crystal	space group	system	theory	remark	result	experiment
Co1 In2 O6 Pb1	R3	-	rMS-RPBEl	doubtful: it includes the strain energy of another functional's geometry	energy of formation -1.02 eV per atom	-
CrB-type YSi	-	-	AM05	-	density of states within about 0.2 eV of the Fermi level 0.543 states/eV per atom; mean Fermi velocity 4.277 10⁵ m/s	-
O6 Te1 W1	P6/mmm	+2.4% biaxial strain in the (11-20) plane, other dimensions held	r2SCAN meta-GGA	-	mean distance to the nearest neighbour 1.923 Å; shortest distance from O to its first shell of neighbours 1.889 Å; longest distance from O to its first shell of neighbours 1.951 Å	-
Co3 Re2 Zn1	P-3m1	-	HLE17	-	density of states within about 0.4 eV of the Fermi level 0.736 states/eV per atom; spin polarisation near the Fermi level 15.18 %; largest spin moment on one atom 1.669 μB	-
Fe3 Mn1 Ni1 Pt1	Pmm2	-	TM	doubtful: it includes the strain energy of another functional's geometry	energy of formation -0.05 eV per atom	-
Ag2 Ca3 In1	P4/mmm	-	r2SCAN meta-GGA	-	bulk modulus 40 GPa	-
B1 C3 V6	R3	-	vdW-DF-C09	-	density of states within about 0.2 eV of the Fermi level 0.553 states/eV per atom	-
B2 Ir1	Pmmn	-	PBEsol+SOC	-	theoretical band gap 0.00 eV	-
ε-TaN	P-62m	+2% uniaxial strain along [1-100]	HSE06 hybrid DFT	-	theoretical band gap 0.00 eV	unstrained TaN (ε, hexagonal, P-62m): band gap 0 eV (a metal, no gap)
TaSnSSe3	P3m1	-	r²SCAN+rVV10	-	volume 23.6 Å³ per atom	-
Cd3Hg2Zn3S8	P3m1	-1.5% uniaxial strain along [0001]	TASK	-	theoretical band gap 1.87 eV	-
Mn2CoPt	P4/mmm	-	DFT (PBEsol)	-	density of states within about 0.2 eV of the Fermi level 0.598 states/eV per atom; spin polarisation near the Fermi level 62.01 %; largest spin moment on one atom 3.339 μB	-
C24Cl16N2	P21/c	-	HSE06+D3(BJ)	-	theoretical band gap 2.09 eV	-
Hg2SiSe4	I-42m	-	SG4	-	elastic constant C33 40.54 GPa; elastic constant C44 20.79 GPa; Poisson's ratio (Hill average) 0.300; longitudinal speed of sound in a polycrystal 2.675 km/s; transverse speed of sound in a polycrystal 1.429 km/s; elastic Debye temperature 158.0 K	-
Li2Ba2BiSb	Imma	+2% biaxial strain in the (001) plane, other dimensions held	GW (G₀W₀@r²SCAN)	-	theoretical smallest direct gap 0.986 eV	-
B2 Co1 W2	P4/mbm	-	SevenNet-0 (machine-learned potential)	-	energy of formation -0.49 eV per atom	-